PET-MAD-S 1.6 (machine-learned potential) run on In3GaP3Sb in Pm (remark: without LO-TO splitting) finished: top zone-centre optical mode = 323 cm-1